Computed values

We ran r2SCAN+rVV10 on the reaction Ta(NMe2)5 → Ta(NMe2)4* + NMe2* (dissociative adsorption) on bare (-111) surface of monoclinic HfO2 (1.31 nm² cell) and found that its Ta-O distance at the transition state (a bond that the reaction forms) is 2.24 Å, its N-Hf distance at the transition state (a bond that the reaction forms) is 3.14 Å, its Ta-N distance at the transition state (a bond that the reaction breaks) is 2.19 Å and its lower bound on the transition state's imaginary frequency is 44 cm-1.